Simulation summary

bare (100) face of TiN, MoCl5 adsorbed on a full inhibitor layer of 1-hexyne (bound by BuCCH → C6H9* + ½ H2; 5.6 per nm²), 1.78 nm² cell
functional: transition-state theory on optB88-vdW//r²SCAN+rVV10
remark: not checked against measurements; it binds more strongly between the inhibitors; the adsorbed precursor is ionized, so this holds only at about one per cell; with estimated vibrations
Ea(molecular desorption, 400 °C) in the Arrhenius rate law: 1.06 eV
base-10 logarithm of the rate constant for desorption of the intact molecule in s⁻¹ at 250 °C: 6.6
base-10 logarithm of the rate constant for desorption of the intact molecule in s⁻¹ at 400 °C: 8.9
base-10 logarithm of the rate constant for desorption of the intact molecule in s⁻¹ at 550 °C: 10.3

CsRh2As2 [No. 139], r2SCAN structure
functional: r²SCAN
ballistic conductance per unit area across the (001) plane: 0.0966 ×10¹⁵ S/m²
ballistic conductance per unit area across the (100) plane: 0.340 ×10¹⁵ S/m²
ballistic conductance per unit area across the (110) plane: 0.331 ×10¹⁵ S/m²
ballistic conductance per unit area across the (101) plane: 0.329 ×10¹⁵ S/m²
ballistic conductance per unit area across the (111) plane: 0.326 ×10¹⁵ S/m²

gaseous BHBr, name: bromohydridoboron
functional: ωB97M-V//ωB97X-D3(BJ)
B 2p contribution to the orbital from which the electron is removed in vertical ionisation: 48 %
Br 4p contribution to the orbital from which the electron is removed in vertical ionisation: 19 %
B 2s contribution to the orbital from which the electron is removed in vertical ionisation: 19 %
H 1s contribution to the orbital from which the electron is removed in vertical ionisation: 4 %
fraction of the vertically ionized orbital outside the occupied free-atom shells: 9 %
r.m.s. radius of the orbital that loses an electron on vertical ionisation: 1.6 Å

gaseous AgMe, name: methylsilver
functional: ωB97M-V without VV10//ωB97X-D3(BJ)
remark: not checked against measurements
static isotropic electronic polarizability α_iso: 7.47 Å^3

one Bi atom on free-standing monolayer 1H-MoTe2 with one Mo vacancy, at the transition state for passing through
functional: r²SCAN+rVV10
magnitude of z relative to the sheet midplane: 1.85 Å
QB(Bi): 0.36 e
Hirshfeld moment on Bi: 0.60 μB
total magnetisation: 1 μB
closest Bi–Te distance: 2.77 Å
E_def(sheet): 2.07 eV

six-coordinated surface site of GaF3(01-12), reaction Ga* + F* + SiCl4(g) → GaCl* + SiFCl3(g) at a top Ga atom (originally bonded to 6 F), 2.01 nm² cell
functional: rev-vdW-DF2//r²SCAN+rVV10
remark: not checked against measurements
ΔE of ligand uptake: -0.72 eV

Tl-substituted Ge (Fd-3m, dopant site fraction 3.12%, dopant density 1.4×10²¹ cm⁻³), periodic array of neutral dopants, at the undoped r2SCAN lattice, no spin-orbit coupling, conduction band edge taken at L
functional: r²SCAN
remark: the same calculation in HSE06 missed its lab check
blue shift of the absorption edge: 0.727 eV
hole optical effective mass: 0.315 m_0
Drude plasma frequency: 2.45 eV

substitutional Co on Ti sites at the (011) twin boundary of C54-TiSi2, substituting on the most compressed Ti site, one solute atom per 1.13 nm², with a the shortest axis and c the longest
functional: r²SCAN
remark: not checked against measurements
E_seg relative to a substitutional site in bulk TiSi2 (negative if bound): 0.03 eV